Simulation summary

Within r²SCAN+U, with HSE06's ε∞, C-type iron(III) metaphosphate is found to have a max. Gamma-point phonon frequency (incl. LO/TO splitting) of 1329 1/cm and a 1/ε∞ − 1/ε_0 of 0.211.

Hf4YN4 [I4/m] was studied in DFT-r2SCAN, where its net magnetization equals 0.0 Bohr magnetons per atom.

MgP4O6Cl10 [P-1] was studied in r²SCAN+rVV10, where its shear modulus equals 5 GPa and its Young's modulus E equals 12 GPa.

Within Meep, on r²SCAN, HfBi [Cmcm] is found to have an ER of the wire-grid polarizer (WGP) at 365 nm of 38.0 dB and a 365 nm transmittance as a wire-grid polarizer of 63 %.

Within r²SCAN+rVV10, ZnCd2S3 [Cc] is found to have a ρ of 4.66 g/cm^3, a decomposition energy (negative if stable) of 8 meV atom⁻¹ and a cohesive energy per atom of 3.10 eV atom⁻¹.

MgZnSnO4 [P4122] was studied in DFT-r2SCAN, where its shear modulus equals 75 GPa and its Young's modulus E equals 194 GPa.

zinc-blende GeSi (temperature: 100) was studied in DFT-r2SCAN, where its largest eigenvalue of κ_lat (r2SCAN, phonon BTE, T = 100 K) equals 478.79 W/(m·K), its lattice contribution to the thermal conductivity at 100 K (directional average, single isotope per element, r2SCAN + BTE) equals 1144.55 W/(m·K), its four-phonon scattering fraction for heat-carrying modes at 100 K from the Boltzmann transport equation with r2SCAN equals 1.4 %, its MFP below which phonons contribute 50% of κ_lat at 100 K (r²SCAN, BTE) equals 11538.7 nm, its a-axis lattice thermal conductivity at 100 K (r2SCAN, phonon BTE) equals 478.79 W/(m·K) and its lattice thermal cond. κ_latt ∥ b (T = 100 K, r2SCAN, Boltzmann eq.) equals 478.79 W/(m·K).

Within r²SCAN, for the best-conducting or the mean polarisation, Al5CdBa5 [P-6m2] (remark: above a zero of ε1 at 0.37 eV that is too damped to count) is found to have a lowest plasmon resonance energy (max-conductivity or avg. polarization) of 9.70 eV.

Within DFT-HSE06, BaCu2SnSe4 [P3121] is found to have a κ_lat (a axis, 300 K, HSE06 BTE) of 0.94 W/(m·K), a bb component of the lattice thermal conductivity tensor at 300 K (BTE with HSE06 force constants) of 0.94 W/(m·K), a lattice thermal conductivity along the c axis at 300 K (BTE, HSE06) of 0.93 W/(m·K), a phonon MFP at 50% of cumulative κL at 300 K from the HSE06 Boltzmann transport equation of 39.2 nm, an isotropic average of κl at 300 K in the absence of isotopic disorder (HSE06 Boltzmann transport calculation) of 0.93 W/(m·K) and a relative contribution of four-phonon processes to the scattering of heat-carrying modes at 300 K, from the Boltzmann transport equation with HSE06 of 8.1 %.

HfSb [P63/mmc] was studied in DFT-r2SCAN, where its net magnetization equals 0.0 Bohr magnetons per atom.

Ta2V3Mn [R-3m] was studied in r²SCAN+rVV10, where its B0 equals 233 GPa.

Within r²SCANh, Hg2MgTe3 [Cc] is found to have a net magnetization of 0.0 Bohr magnetons per atom.